Calculated properties

compound & space group & system & theory & remark & result \\
\hline
AuGaTe2 & P1 & substitutional silicon impurity at the gallium site (Si(Ga)) (next to 1 Au and 4 Te), 1 out of 8 & r²SCAN+D3(BJ) & - & a-axis length 4.348 Å; cell parameter along the b axis 7.454 Å; lattice parameter c 8.184 Å; average nearest-neighbor distance at the 5-coordinate dopant site 2.720 Å; change in cell volume per atom -1.411 % \\
ordered Hf0.25Zr0.75Co & Pmmm & - & r²SCAN & - & a-axis length 3.144 Å; cell parameter along the b axis 4.453 Å; lattice parameter c 8.960 Å \\
PRh3Y & I4mm & - & r²SCAN & - & a-axis length 3.962 Å; lattice parameter c 10.40 Å; theoretical density 8.714 g/cc; avg. NN distance rNN 2.382 Å; minimum interatomic distance 2.194 Å \\
tetragonal MnO4V2 & I4_1/amd & - & r²SCAN & not the ground state & a-axis length 6.003 Å; lattice parameter c 8.487 Å \\